Simulation summary

r2SCAN ΔSCF on r2SCAN+rVV10 geometries gives a surface Zr atom (bonded to 6 O; 1.4 Å below the adsorbate-free surface's top heavy atom) beside intact adsorbed EtCOOH on hydroxylated monoclinic ZrO2(-111), with 4.5 bridging OH per nm² (coverage 0.75 per nm²) (remark: its lab check passed, but had no case like this; at best metastable, as a reacted form is lower; a bond of the surface opens; less sure for a transition metal in a compound) a Zr 3d5/2 chemical shift referenced to the substrate's own Zr 3d5/2 line of 0.30 eV, an initial-state component of the Zr 3d5/2 binding energy shift with respect to the substrate line of 0.20 eV and a core-hole screening contribution to the Zr 3d5/2 BE shift relative to the substrate signal of 0.10 eV.